Task: estimate the DFT-PBEsol result for fct FePt.
Answer: lowest Γ-point phonon frequency excluding acoustic modes (imaginary reported as negative) 167.2 1/cm

Q: What does DFT-PBE give for ordered InSb0.8As0.2 (Imm2)?
A: The lowest Γ-point phonon frequency excluding acoustic modes (imaginary reported as negative) is 34.70 1/cm.

Task: estimate the DFT (LDA) result for MgLu2O4 (I4/mmm) (at 4.5 GPa).
Answer: lowest Γ-point phonon frequency excluding acoustic modes (imaginary reported as negative) -141.2 1/cm

Q: What does DFT-PBEsol give for fluorite-type SnO2?
A: The lowest Γ-point phonon frequency excluding acoustic modes (imaginary reported as negative) is 313.5 1/cm.

Q: What does DFT-PBE give for a two-dimensional crystal of WS2 (in-plane uniaxial ε = +3.2%, ⊥ shortest lattice translation)?
A: The lowest Γ-point phonon frequency excluding acoustic modes (imaginary reported as negative) is 278.4 1/cm.

Q: What does MACE-MPA-0 (machine-learned potential) give for ZrTiH4 (C2/m) (remark: doubtful)?
A: The lowest Γ-point phonon frequency excluding acoustic modes (imaginary reported as negative) is 122.8 1/cm.

Q: What does PET-OMAD-S (machine-learned potential) give for TiAl (Cmmm) (at the lattice parameters of MoAl)?
A: The lowest Γ-point phonon frequency excluding acoustic modes (imaginary reported as negative) is 158.2 1/cm.

Q: What does SevenNet-0 (machine-learned potential) give for ScAlTa2O8 (Imm2)?
A: The lowest Γ-point phonon frequency excluding acoustic modes (imaginary reported as negative) is 103.4 1/cm.

Task: estimate the DFT-PBEsol result for Mg3FeF8 (Cmmm).
Answer: lowest Γ-point phonon frequency excluding acoustic modes (imaginary reported as negative) 78.56 1/cm

Q: What does LAK give for rock-salt ScN (Fm-3m) (strained +2.25% in shear between [001] and [110])?
A: The lowest Γ-point phonon frequency excluding acoustic modes (imaginary reported as negative) is 321.1 1/cm.

Q: What does SevenNet-l3i5 (machine-learned potential) give for SrPbZrHfO6 (Pm)?
A: The lowest Γ-point phonon frequency excluding acoustic modes (imaginary reported as negative) is 51.70 1/cm.

Q: What does r2SCAN+D3(BJ) give for SrCa2F6 (I4/mmm)?
A: The lowest Γ-point phonon frequency excluding acoustic modes (imaginary reported as negative) is 106.8 1/cm, the relative permittivity ε_r (electronic contribution, averaged over directions) is 2.190, the orientationally averaged refractive index in the long-wavelength limit is 1.480 and the signed birefringence (n_ε − n_ω) is 0.002.

Task: estimate the MACE-MPA-0+D3(BJ) (machine-learned potential) result for SnSiO4 (I41md).
Answer: lowest Γ-point phonon frequency excluding acoustic modes (imaginary reported as negative) 121.1 1/cm

Q: What does PET-MAD-S 1.6+D3(BJ) (machine-learned potential) give for CdZnF4 (Cmmm) (at 3 GPa)?
A: The lowest Γ-point phonon frequency excluding acoustic modes (imaginary reported as negative) is -57.52 1/cm.

Task: estimate the RPBE+D4 result for Mg2ZnO3 (P-3m1) (-3.6% uniaxial strain along [0001]).
Answer: lowest Γ-point phonon frequency excluding acoustic modes (imaginary reported as negative) 149.3 1/cm, relative permittivity ε_r (electronic contribution, averaged over directions) 3.722, orientationally averaged refractive index in the long-wavelength limit 1.929 and signed birefringence (n_ε − n_ω) -0.039

Task: estimate the DFT-PBEsol result for hexagonal diamond (C).
Answer: lowest Γ-point phonon frequency excluding acoustic modes (imaginary reported as negative) 522.3 1/cm

Task: estimate the PET-OMat-S (machine-learned potential) result for ordered Hf0.5Ti0.5Se2 (P-4m2).
Answer: lowest Γ-point phonon frequency excluding acoustic modes (imaginary reported as negative) -71.71 1/cm

Q: What does PET-OMat-S (machine-learned potential) give for Pb3CdSeTe3 (Pmmm) (-1.2% uniaxial deformation along [010])?
A: The lowest Γ-point phonon frequency excluding acoustic modes (imaginary reported as negative) is -31.25 1/cm.

Task: estimate the DFT-PBEsol result for InSn (P6_3/mmc) ((11-20) in-plane biaxial strain of +0.5%).
Answer: lowest Γ-point phonon frequency excluding acoustic modes (imaginary reported as negative) 75.16 1/cm

Q: What does DFT-PBEsol give for ordered Mg0.5Cd0.5S (R3m)?
A: The lowest Γ-point phonon frequency excluding acoustic modes (imaginary reported as negative) is 58.11 1/cm.

Q: What does DFT-PBE give for ordered Sn0.5Ge0.5O2 (Cmmm)?
A: The lowest Γ-point phonon frequency excluding acoustic modes (imaginary reported as negative) is 117.4 1/cm.

Task: estimate the DFT-PBEsol result for D022 NbAl3 (uniaxial ε_[001] = +3.6%, ε_⊥ = 0).
Answer: lowest Γ-point phonon frequency excluding acoustic modes (imaginary reported as negative) 157.5 1/cm

Task: estimate the EAM (force field) result for Ti2TaCu3 (P3m1).
Answer: lowest Γ-point phonon frequency excluding acoustic modes (imaginary reported as negative) 35.46 1/cm

Q: What does MACE-MPA-0 (machine-learned potential) give for RuCoAl2 (P4/mmm)?
A: The lowest Γ-point phonon frequency excluding acoustic modes (imaginary reported as negative) is 164.2 1/cm.